Simulation summary

When a neutral Si-on-C antisite (site 1 of 6) in PbSi5C6 (#156) (36-atom supercell) is calculated with DFT (PBEsol), the average nearest-neighbor outward relaxation at the defect site is 0.261 angstrom and the maximum displacement of a host atom from its unrelaxed position is 0.264 angstrom.
We ran DFT (PBE) on a neutral Zn vacancy (site 1 of 3) in MgZn3O4 (Pm) (32-atom cell) and found that its average nearest-neighbor outward relaxation at the defect site is 0.235 angstrom and its maximum displacement of a host atom from its unrelaxed position is 0.318 angstrom.
When a neutral Mo-on-vanadium antisite in VMoS2Se2 (#187) (24-atom supercell) is calculated with PBE+D3(BJ), the average nearest-neighbor outward relaxation at the defect site is 0.041 angstrom and the maximum displacement of a host atom from its unrelaxed position is 0.041 angstrom.
When a neutral H vacancy defect (2-fold site) in magnesium dihydride (#74) (72-atom supercell) is calculated with DFT (PBEsol), the average nearest-neighbor outward relaxation at the defect site is -0.123 angstrom and the maximum displacement of a host atom from its unrelaxed position is 0.181 angstrom.